Formula; Symmetry; Case; Theory; Remark; Result
Ba2RhCu; R3m; -; r2SCAN+rVV10; -; "E_exf 37.2 meV/Å^2; exfoliation energy per atom 154 meV atom⁻¹; single-layer electronic density of states at the Fermi energy 0.63 per eV per atom; single-layer work function Φ 2.83 eV; M_tot (monolayer) 0.66 μB per formula unit"
trigonal V6C2N(0001); P-31m; half a layer of N termination above 3 V; r2SCAN meta-GGA; -; E_vac − EF 4.8 eV
orthorhombic SrCuScSe2S; Cmcm; Se_S, Δμ at the growth limit of lowest defect ΔHf; r2SCAN with HSE06 band edges; -; defect formation energy at mid-gap 0.02 eV
α-Al2O3; R-3c; N_O-Mg_Al pair; r2SCAN meta-GGA; Mg_Al–N_O(-2) is lower with its parts further apart; "E(d = 3.22 Å) − E(nearest pair) for q = -2 (lowest found) -0.61 eV; E(d = 3.43 Å) − E(nearest pair) for q = -2 (lowest found) -0.68 eV; E(d = 3.56 Å) − E(nearest pair) for q = -2 (lowest found) -0.65 eV; E(d = 3.86 Å) − E(nearest pair) for q = -2 (lowest found) -0.58 eV; E(d = 4.16 Å) − E(nearest pair) for q = -2 (lowest found) -0.54 eV; E(d = 4.33 Å) − E(nearest pair) for q = -2 (lowest found) -0.61 eV"
monoclinic ZnRhF5; C2/c; Rh_Zn, Δμ at the growth limit of lowest defect ΔHf; r2SCAN with HSE06 band edges; further charges may be stable; defect formation energy at mid-gap 0.86 eV
tetragonal ordered In0.5Al0.5P; P-4m2; P_In; HSE06 hybrid DFT; -; "E_ZPL (electron capture, initial charge +2) 1.19 eV; reorganisation energy λ for electron capture by a centre of charge +2 0.27 eV; mean phonon energy of the q → q − 1 electron-capture transition with q = +2 35 meV; Huang–Rhys factor (lower bound) for electron capture in the +2 charge state 7.6; classical activation energy for non-radiative electron capture by a centre of charge +2 0.80 eV; free-to-bound emission peak (radiative electron capture, initial q = +2) 0.92 eV"
zinc-blende InP; -; vacancy-mediated iron diffusion on the indium sublattice, -3 charge state, unpaired electrons: 5; r2SCAN meta-GGA; -; "barrier to long-range migration in three dimensions 1.52 eV; highest solute-jump saddle-point energy Esp 1.48 eV"
HgCdS2; R3m; (01-18) surface, ending in HgS (out of HgCdS2) over HgCdS2, from the bulk band edges; HSE06 hybrid DFT; -; conduction band minimum below the vacuum level 5.3 eV
monoclinic HfO2; P21/c; Ca on Hf's site next to In on Hf's site; HSE06 hybrid DFT; the host may rearrange around Ca_Hf–In_Hf(-1); "metastable charge-state transition level (−1/−2) referenced to the VBM 2.12 eV; metastable charge-state transition level (−1/−2) under the CBM 3.57 eV"
rhombohedral CdAlSbTe; R3m; V_Sb, Δμ at the growth limit of lowest defect ΔHf; r2SCAN+rVV10 with HSE06 band edges; further charges may be stable; defect formation energy ΔHD,q (q = -3, EF = EV) 6.12 eV
cubic ordered Ga0.75Al0.25P; P-43m; V_P; r2SCAN with HSE06 band edges; further charges may be stable; "charge-state transition level (+3/+1) referenced to the VBM 0.24 eV; charge-state transition level (+3/+1) under the CBM 2.06 eV; charge-state transition level (+1/0) referenced to the VBM 1.21 eV; charge-state transition level (+1/0) under the CBM 1.08 eV; charge-state transition level (0/−1) referenced to the VBM 1.27 eV; charge-state transition level (0/−1) under the CBM 1.02 eV"
tetragonal NaPrO2; I41/amd; Na_Pr, Δμ at the growth limit of lowest defect ΔHf; r2SCAN with HSE06 band edges; further charges may be stable; "defect formation energy ΔHD,q (q = 0, EF = EV) 2.66 eV; defect formation energy ΔHD,q (q = -1, EF = EV) 2.89 eV; defect formation energy ΔHD,q (q = -2, EF = EV) 4.36 eV"